Computed values

Within r²SCAN, a N-for-O substitution (N(O)) (site 12 of 13) in Ta3V3O13 (Cm) (1/26 substitution) is found to have a cell spin magnetic moment of 7 μ_B and a largest local magnetic moment (spin contribution) of 1.382 μ_B.
Within r²SCAN, the (110) surface of Au5In (P2/m) (11.4 Å film) (remark: doubtful: the cells may differ in a second way, such as a distortion that only some of them made, so their differences needn't come from the stated change) is found to have a density of states N(E) averaged over approximately EF ± 0.2 eV of 0.257 states/eV per atom.
Pb2AuI7 (P-1) was studied in HSE, where its V/N equals 42.4 Å3/atom.
CaP (calcium monophosphide) (P-62m) was studied in GGA-PBEsol, where its V/N equals 23.4 Å3/atom.